(110) LaCN2F surface (P21/m), 6.3 Å film by HISS (remark: doubtful: the cells may differ in a second way, such as a distortion that only some of them made, so their differences needn't come from the stated change) => electron affinity 1.28 eV
(110) SrCaGe surface (F-43m), 5.2 Å film by GGA-PBEsol => electron affinity 2.61 eV
Pb5Sn2Se7 (C2/m), (010) surface, 13.4 Å film by HISS => electron affinity 3.47 eV
HgZn3Se4 (P3m1), (11-20) surface, 6.1 Å film by GGA-PBEsol => electron affinity 4.00 eV
ordered ReS0.5Se0.5Te (P-1), free-standing 2D crystal, 1 layer by optB88-vdW => electron affinity 4.02 eV
(100) ordered InP0.5As0.5 surface (Pmn21), 4.2 Å film by DFT-LDA => electron affinity 3.74 eV
CsPb2Cl5 (Immm), (100) surface, 4.3 Å film by GGA-PBEsol => electron affinity 2.63 eV
Ge2SnF8, neutral tin-on-germanium antisite defect in a sheet, 33-atom cell by HSE (remark: doubtful) => electron affinity 2.73 eV
ordered GeSe0.5Te0.5 (P21/m), free-standing 2D crystal, 1 layer by rev-vdW-DF2 => electron affinity 3.88 eV
(100) FrGaSSe surface (P-1), 16.6 Å film by HSE => electron affinity 2.43 eV
(010) Rb2NaMnO4 surface (P21/m), 8.9 Å film by r²SCAN+rVV10 => electron affinity 2.46 eV
ordered MoS1.25Se0.5Te0.25, antimony-on-selenium substitution (site 2 of 2) in a sheet, 1 in 8 by r²SCAN (remark: doubtful) => electron affinity 5.14 eV
ScInSnF6 (P3), free-standing 2D crystal, 1 layer by v2-sregTM (remark: doubtful) => electron affinity 3.45 eV
(11-20) AlBiS2 surface (R-3m), 7.0 Å film by r²SCAN+SOC => electron affinity 4.85 eV
ZrTeHI (R3m), free-standing 2D crystal, 2 layers by HISS (remark: doubtful) => electron affinity 2.46 eV
(100) Ca3Ag2F8 surface (P2/m), 13.3 Å film by r²SCAN+D3(BJ)-ATM => electron affinity 3.42 eV
In2SeS (Pmn21), (110) surface, 11.4 Å film by vdW-DF3-opt1 => electron affinity 5.05 eV
(100) HgZn2S3 surface (Imm2), 3.9 Å film by EV93 => electron affinity 3.26 eV
(100) ordered Hg0.75Zn0.25Se surface (I-42m), 15.0 Å film by GAM => electron affinity 5.41 eV
(110) CaLaCuTe3 surface (P21/m), 7.7 Å film by HSEsol => electron affinity 3.03 eV
SrTeO4, slab cut parallel to the (100) plane, about 8 Å thick by r²SCAN => electron affinity 4.71 eV
Cd4HgS4Se (Cm), (010) surface, 8.3 Å film by r²SCAN => electron affinity 4.35 eV
SrBiO2Br (P21/m), (010) surface, 4.2 Å film by DFT-LDA => electron affinity 3.26 eV
(100) Y2Te3 surface (Fddd), 8.6 Å film by r²SCAN => electron affinity 4.01 eV